Calculated properties

At the DFT-PBE level, ZrGeO4 (space group Cmmm) shows a bulk modulus of 199 GPa. Measurements on ZrGeO4 (I41/a) find a bulk modulus of 238 GPa.
At the PET-MAD-S 1.6 (machine-learned potential) level, Ti4NbN5 (space group R-3m) shows a lowest optical phonon at the zone centre (negative if imaginary) of 117.6 cm⁻¹.
According to SevenNet-l3i5+D3(BJ) (machine-learned potential), ordered InTe0.375Se0.375S0.25 (space group Pm) (biaxially strained by +2% in the (001) plane) has a volume of 31.8 Å³ per atom.
According to GW (G₀W₀@PBE), ordered BiSI0.5Cl0.5 (space group Pmn21) has a theoretical band gap of 2.60 eV.
At the HSE06@PBE level, MoSTe (space group R3m) shows a theoretical smallest direct gap of 1.834 eV.
According to AM05, SnSiO4 (space group Pnc2) has a hole mass (harmonic mean over directions) of 1.874 m_e.
According to DFT-PBE, HInO2 (space group Pmn21) has an electron effective mass of 0.23 electron masses.
According to DFT-r2SCAN, Ag2FeSiO4 (space group Pc) has a largest spin moment on one atom of 3.690 μB.
At the PET-OMat-S (machine-learned potential) level, Fe2Co3Pt3 (space group P4mm) (uniaxial [100] strain of +1%) shows a volume of 13.0 Å³ per atom.
According to DFT-PBE, Mg3Y2As4 (space group P-43m) has a theoretical smallest direct gap of 1.708 eV.
At the DFT (LDA) level, NiSe (space group P4/nmm) (remark: doubtful: it includes the strain energy of another functional's geometry) shows an energy relative to the R3m structure of 94.03 meV/atom.
At the DFT-PBE level, Hf4Nb (space group P-3m1) shows a density of states within about 0.2 eV of the Fermi level of 0.863 states/eV per atom.
At the DFT (LDA) level, TiSiC2 (space group P63mc) (remark: without LO-TO splitting) shows a highest zone-center phonon of 814 cm⁻¹.
According to MACE-MPA-0 (machine-learned potential), FeB-type TiSi (uniaxial [001] strain of +2.4%) has an energy relative to the unstrained cell of 6.033 meV/atom and a uniaxial stress, positive in tension of 5.446 GPa.
According to DFT-PBE, Mn2Ir5ZnP2 (space group Pbam) has a magnetic moment of 0.00 μB per atom.
At the DFT-r2SCAN level, a freestanding sheet of GeTe (biaxial in-plane strain ε = +1%) shows an electron affinity of 3.39 eV.